DFT results

CdZnSeTe (R3m), -0.8% biaxial strain parallel to (101̄0) | DFT-r2SCAN | strain energy E_s 1.103 meV/atom | mean in-plane normal stress in the tension-positive convention -0.674 GPa
full-Heusler CrCo₂Al, +2% biaxial strain parallel to (001), zero out-of-plane strain | PET-OMat-S (machine-learned potential) | strain energy E_s 12.15 meV/atom | mean in-plane normal stress in the tension-positive convention 8.102 GPa
Y3GaN (Pm-3m), +1.6% uniaxial strain along [001] | MACE-MPA-0 (machine-learned potential) | strain energy E_s 2.425 meV/atom | uniaxial stress (+ tensile, − compressive) 2.225 GPa
L11 PtCu (R-3m), +1.5% biaxial strain in the (11-20) plane | PET-OMAD-S (machine-learned potential) | strain energy E_s 6.482 meV/atom | mean in-plane normal stress in the tension-positive convention 5.109 GPa
HgZn4Te5 (R3m), -1.5% uniaxial strain along [1-100] | vdW-DF-C09 | strain energy E_s 1.260 meV/atom | uniaxial stress (+ tensile, − compressive) -0.826 GPa
4H-zinc sulphide, +1.6% strain along [0001], no Poisson relaxation | Stillinger-Weber (force field) | strain energy E_s 1.611 meV/atom | uniaxial stress (+ tensile, − compressive) 1.591 GPa
FeB-type hafnium monosilicide, +1% biaxial strain parallel to (100) | MACE-MPA-0 (machine-learned potential) | strain energy E_s 3.125 meV/atom | mean in-plane normal stress in the tension-positive convention 2.876 GPa
In₄Al₂NSbAs₄ (Pm), uniaxially strained by +1.5% along [100] | DFT (LDA) | strain energy E_s 1.411 meV/atom | uniaxial stress (+ tensile, − compressive) 1.247 GPa
CdHgSTe (R3m), -1.2% biaxial strain parallel to (101̄0) | DFT-PBEsol | strain energy E_s 1.455 meV/atom | mean in-plane normal stress in the tension-positive convention -0.722 GPa
Sr₂ScSbO₆ (I4/m), +0.8% biaxial strain parallel to (110) | DFT-r2SCAN | strain energy E_s 1.772 meV/atom | mean in-plane normal stress in the tension-positive convention 2.681 GPa
Ga₃AlNAs₃ (Pm), +1% biaxial strain parallel to (001), zero out-of-plane strain | DFT-PBEsol | strain energy E_s 2.406 meV/atom | mean in-plane normal stress in the tension-positive convention 1.976 GPa
Sc₂InGaO₆ (P3̄m1), -3% strain along [0001], no Poisson relaxation | MACE-MPA-0 (machine-learned potential) | strain energy E_s 8.684 meV/atom | uniaxial stress (+ tensile, − compressive) -7.576 GPa
MgZnO₂ (P4/mmm), uniaxially strained by +0.5% along [110] | PBEsol+D3(BJ) | strain energy E_s 0.222 meV/atom | uniaxial stress (+ tensile, − compressive) 1.550 GPa
InBN₂ (P4̄m2), uniaxially strained by +1.5% along [001] | DFT-r2SCAN | strain energy E_s 2.333 meV/atom | uniaxial stress (+ tensile, − compressive) 5.212 GPa
Ga₂AlTe₃ (C2/m), uniaxially strained by +1.2% along [010] | r2SCAN+D3(BJ) | strain energy E_s 0.895 meV/atom | uniaxial stress (+ tensile, − compressive) 0.761 GPa
FrCs3Br4 (Cmmm), -0.75% biaxial strain in the (010) plane | r2SCAN+D3(BJ)-ATM | strain energy E_s 0.612 meV/atom | mean in-plane normal stress in the tension-positive convention -0.274 GPa
β-mercury sulfide (F4̄3m), uniaxially strained by +1% along [001] | SCAN | strain energy E_s 0.112 meV/atom | uniaxial stress (+ tensile, − compressive) 0.212 GPa
orthorhombic antimony triselenide, -2% biaxial strain parallel to (010) | r2SCAN+D3(BJ) (remark: doubtful) | strain energy E_s 3.254 meV/atom
stannite-type copper zinc germanium selenide, +1% biaxial strain parallel to (001) | MACE-MPA-0 (machine-learned potential) | strain energy E_s 0.904 meV/atom | mean in-plane normal stress in the tension-positive convention 0.639 GPa
MgLa₃Y₂ (P4/mmm), uniaxially strained by -1.5% along [110] | MACE-MPA-0 (machine-learned potential) | strain energy E_s 0.710 meV/atom | uniaxial stress (+ tensile, − compressive) -0.434 GPa
ScGa₂AlN₄ (Amm2), +1.5% strain along [100], no Poisson relaxation | DFT-PBEsol | strain energy E_s 2.267 meV/atom | uniaxial stress (+ tensile, − compressive) 4.528 GPa
Cu2CdSnSeTe3 (Cm), -1.5% uniaxial strain along [010] | DFT-r2SCAN | strain energy E_s 1.225 meV/atom | uniaxial stress (+ tensile, − compressive) -0.911 GPa
HP-bismuth(III) oxide, +0.8% biaxial strain parallel to (0001) | DFT-PBEsol | strain energy E_s 0.752 meV/atom | mean in-plane normal stress in the tension-positive convention 0.951 GPa
GaAl₂As₃ (I4̄m2), uniaxially strained by -2% along [001] | PET-MAD-S 1.6 (machine-learned potential) | strain energy E_s 1.990 meV/atom | uniaxial stress (+ tensile, − compressive) -1.370 GPa
HfZrGe₂O₈ (I4̄m2), -3% biaxial strain parallel to (100) | DFT-PBEsol | strain energy E_s 34.22 meV/atom | mean in-plane normal stress in the tension-positive convention -16.48 GPa
IrRhZnGa (F4̄3m), +1.5% biaxial strain parallel to (110) | MACE-MPA-0 (machine-learned potential) | strain energy E_s 6.005 meV/atom | mean in-plane normal stress in the tension-positive convention 4.420 GPa
GaAlB₂P₄ (Pm), -0.8% biaxial strain parallel to (100) | DFT-r2SCAN | strain energy E_s 1.789 meV/atom | mean in-plane normal stress in the tension-positive convention -2.278 GPa
NiAs-type BaO (P63/mmc), -2.4% uniaxial strain along [1-100] | PET-OMat-S (machine-learned potential) | strain energy E_s 2.637 meV/atom | uniaxial stress (+ tensile, − compressive) -1.621 GPa
Co₄ZrTaSi₄ (Cmmm), +0.8% biaxial strain parallel to (001) | PET-MAD-S 1.6 (machine-learned potential) | strain energy E_s 2.158 meV/atom | mean in-plane normal stress in the tension-positive convention 3.285 GPa
α-germanium telluride (R3m), uniaxially strained by +0.5% along [11̄00] | DFT-r2SCAN | strain energy E_s 0.142 meV/atom | uniaxial stress (+ tensile, − compressive) 0.319 GPa
CNH6F (R3m), +0.5% biaxial strain in the (0001) plane | r2SCAN+D3(BJ) | strain energy E_s 0.058 meV/atom | mean in-plane normal stress in the tension-positive convention 0.232 GPa
Ga₃P₂As (P3m1), -1.5% biaxial strain parallel to (0001) | r2SCAN-L | strain energy E_s 7.741 meV/atom | mean in-plane normal stress in the tension-positive convention -3.096 GPa